Computed values

formula; symmetry; system; method; result
trigonal Ti6In2O (titanium indium oxide); P-3m1, trigonal; (10-10) surface, d_slab = 5.1 Å; PBEsol; work function φ 4.16 eV
tetragonal Y4Al2O (yttrium aluminum oxide); I4/mmm, tetragonal; (100) surface, d_slab = 6.8 Å; r2SCAN; N(E) within ~0.2 eV of E_F 0.924 states/eV per atom
HgZnS2; Pmc21; -; HSE06; V/N 22.8 Å³/atom
monoclinic W3GaAl3Ge2 (tungsten gallium aluminum germanide); C2, monoclinic; (001) surface, d_slab = 13.3 Å; r2SCAN; "average nearest-neighbor distance ⟨d_NN⟩ 2.602 Å; distance between the top and bottom atomic planes of the slab 11.66 Å; minimum atomic pair distance r_min 2.577 Å"